Calculated properties

[DFT-PBEsol] SiO₂(101) (α-cristobalite, 4.9 single silanols/nm²), band of the bend of OH bonded to Si (mixed with the Si-O stretch of OH bonded to Si; motion of the slab's own bonds; the lower in wavenumber of 2 such; one mode per cell) at the reacting site after the step Y-O-H* + HfCl4 → Y-O-HfCl3* + HCl (earlier: YCp3 binds at O-H and loses Cp as CpH, then H2O replaces the grafted group's Cp with OH, releasing CpH (twice)), cell covering 1.6 square nanometres (remark: not checked against measurements; another conformer than in r2SCAN+rVV10; one OH had gained or lost an atom beforehand, which the equation doesn't show; the product may have lower forms; less sure, as it couples to atoms that were held; rough, from few k-points): IR intensity per cell summed over both in-plane directions = 110 km/mol